DFT results

Compound & Symmetry & Functional & Result \\
\hline
Hf2 Ni1 Pd1 Sn2 & Pm & DFT-r2SCAN & electron DOS mass m_de 0.61 m_e; CB effective density of states at 300 K 1.2e+19 cm^-3; energy difference between the first and second conduction bands 0.17 eV; effective hole mass 0.90 m_e; effective hole mass for density of states calculations 1.7 m_e; effective density of states in the valence band at 300 K 5.6e+19 cm^-3 \\
F6 Pu1 Zr1 & R3̄m & r2SCAN+U & electric field gradient V_zz at Zr 0.88 ×10²¹ V/m²; asymmetry parameter η of the Zr EFG tensor 0.00; magnitude of the Zr quadrupole coupling constant 3.76 MHz; maximum zirconium nuclear quadrupole resonance (NQR) frequency 1.13 MHz; electric field gradient V_zz at F 4.01 ×10²¹ V/m²; asymmetry parameter η of the F EFG tensor 0.03 \\
N1 Nb6 Zn6 & Fd3̄m & DFT-r2SCAN & shear modulus of elasticity 110 GPa; elastic modulus 272 GPa; Poisson's coefficient ν 0.24; calculated density 8.44 g/cc; B 174 GPa; elastic anisotropy (universal index) 0.00 \\
Cl8 Li3 Tl3 V1 & R3̄m & r2SCAN+U+rVV10 & calculated bandgap 1.0 eV \\